Computed values

PBEsol predicts that BiGe$_{2}$SbTe$_{5}$ (space group No. 8) has a formation energy of -0.08 eV per atom.

PET-OMat-S (machine-learned potential) predicts that NbRh (space group P4/mmm) has a formation energy of -0.39 eV per atom.

LDA predicts that a sheet of ZrSnSe2S2 (space group P2/m) (1 layer) (remark: doubtful: it includes the strain energy of another functional's geometry) has a formation energy of -0.86 eV per atom.

SevenNet-0+D3(BJ) (machine-learned potential) gives an ultrathin sheet of S$_{2}$Se$_{4}$Sn$_{3}$ (space group No. 2) (1-layer slab) a formation energy of -0.38 eV per atom.